Simulation summary

compound	symmetry	case	method	remark	result
LaAgInGa	F-43m	(110) surface, 10.0 Å film	MS-B86bl	doubtful: it includes the strain energy of another functional's geometry	γ_surf 0.69 J/m^2
Ga2Al2B2AsP5	C2	-	r2SCAN meta-GGA	-	directionally averaged hole effective mass (harmonic mean) 0.276 m₀; mixing energy relative to GaAlBP3 and GaAlBAs3 in the Imm2 structure 11.04 meV per atom
PtTiS2Se2	Pm	neutral Pt vacancy, 24-atom supercell, elemental reference states	r2SCAN+rVV10	-	formation energy 2.55 eV
Cu3K2Ge5O14	P-1	Pb at the Ge position (site 3 of 3), 1/5 substitution	r2SCAN+rVV10	-	substitutional energy 3.52 eV
Pt2Co5Rh	I4/mmm	neutral Rh vacancy, simulation box of 32 atoms	r2SCAN meta-GGA	-	DOS within ~0.4 eV of EF 0.817 states/eV per atom; spin polarization near EF -65.87 %; total magnetic moment per cell 47.22 Bohr magnetons; largest atomic spin magnetic moment 2.195 Bohr magnetons
Ag3Au2	Fdd2	-	r2SCAN+SOC	doubtful: it includes the strain energy of another functional's geometry	formation energy from the elements -0.02 eV atom⁻¹
phi-AgIn2	I4/mcm	Sr substituting for In, 1 in 16	r2SCAN meta-GGA	-	mean dopant-site bond length (CN = 15) 3.561 Å; relative change in volume per atom 2.347 %
Al3Co3CuTa2	Amm2	-	MACE-MPA-0 (machine-learned potential)	-	volume per atom 13.6 Å³/atom